According to r2SCAN meta-GGA, the Mössbauer hyperfine parameters of 193Ir in Y3Mg3IrZn2 intermetallic [P-62m, No. 189] has a quadrupole splitting ΔE_Q of Ir of 0.25 mm/s, a zz component of the Ir electric-field-gradient tensor in its principal axis system of 1.61 ×10²¹ V/m² and an Ir-site field-gradient asymmetry parameter of 0.00.

At the r2SCAN meta-GGA level, the Mössbauer hyperfine parameters of 197Au in La8Au2In intermetallic [C2/m, No. 12] shows a quadrupole splitting ΔE_Q of Au of 2.86 mm/s, a zz component of the Au electric-field-gradient tensor in its principal axis system of 26.6 ×10²¹ V/m² and an Au-site field-gradient asymmetry parameter of 0.30.

According to r2SCAN meta-GGA, the 197Au Mössbauer spectrum of AuZn5Ga2 [Cm] has a quadrupole splitting ΔE_Q of Au of 2.74 mm/s, a zz component of the Au electric-field-gradient tensor in its principal axis system of 25.5 ×10²¹ V/m² and an Au-site field-gradient asymmetry parameter of 0.27.

At the r²SCAN+rVV10 level, the Mössbauer hyperfine parameters of 197Au in K2CuAuBr6 (potassium copper gold bromide) [I4/mmm, No. 139] shows a quadrupole splitting ΔE_Q of Au of 0.04 mm/s, a zz component of the Au electric-field-gradient tensor in its principal axis system of 0.36 ×10²¹ V/m² and an Au-site field-gradient asymmetry parameter of 0.00.

According to r²SCAN+rVV10, the Mössbauer hyperfine parameters of 193Ir in IrNb9S20 (iridium niobium sulfide) [P-1, No. 2] has a quadrupole splitting ΔE_Q of Ir of 2.74 mm/s, a zz component of the Ir electric-field-gradient tensor in its principal axis system of 16.7 ×10²¹ V/m² and an Ir-site field-gradient asymmetry parameter of 0.63.

At the r2SCAN meta-GGA level, the 193Ir Mössbauer spectrum of Mg2IrGe2 [C2/m] shows a quadrupole splitting ΔE_Q of Ir of -2.45 mm/s, a zz component of the Ir electric-field-gradient tensor in its principal axis system of -15.3 ×10²¹ V/m² and an Ir-site field-gradient asymmetry parameter of 0.50.

According to r²SCAN+rVV10, the Mössbauer hyperfine parameters of 197Au in Tl2Au2PuSe4 (thallium gold plutonium selenide) [C2/m, No. 12] has a quadrupole splitting ΔE_Q of Au of 0.76 mm/s, a zz component of the Au electric-field-gradient tensor in its principal axis system of 6.65 ×10²¹ V/m² and an Au-site field-gradient asymmetry parameter of 0.68.

According to r2SCAN meta-GGA, the Mössbauer hyperfine parameters of 197Au in Zr2CoAu intermetallic [P4/mmm, No. 123] has a quadrupole splitting ΔE_Q of Au of -1.37 mm/s, a zz component of the Au electric-field-gradient tensor in its principal axis system of -12.9 ×10²¹ V/m² and an Au-site field-gradient asymmetry parameter of 0.00.

At the r2SCAN meta-GGA level, the 197Au Mössbauer spectrum of BaAgAu2In [I-4m2] shows a quadrupole splitting ΔE_Q of Au of -2.19 mm/s, a zz component of the Au electric-field-gradient tensor in its principal axis system of -19.6 ×10²¹ V/m² and an Au-site field-gradient asymmetry parameter of 0.57.

At the r2SCAN meta-GGA level, the Mössbauer hyperfine parameters of 193Ir in ordered HfCoIrGa0.5Al0.5 [P-4m2, No. 115] shows a quadrupole splitting ΔE_Q of Ir of 0.23 mm/s, a zz component of the Ir electric-field-gradient tensor in its principal axis system of 1.50 ×10²¹ V/m² and an Ir-site field-gradient asymmetry parameter of 0.08.

According to r2SCAN meta-GGA, the Mössbauer hyperfine parameters of 193Ir in La8Ir3PtAu4 intermetallic [R-3m, No. 166] has a quadrupole splitting ΔE_Q of Ir of -0.86 mm/s, a zz component of the Ir electric-field-gradient tensor in its principal axis system of -5.61 ×10²¹ V/m² and an Ir-site field-gradient asymmetry parameter of 0.01.

At the r2SCAN meta-GGA level, the 193Ir Mössbauer spectrum of Mg2IrCu [P4/mmm] shows a quadrupole splitting ΔE_Q of Ir of 1.08 mm/s, a zz component of the Ir electric-field-gradient tensor in its principal axis system of 6.99 ×10²¹ V/m² and an Ir-site field-gradient asymmetry parameter of 0.00.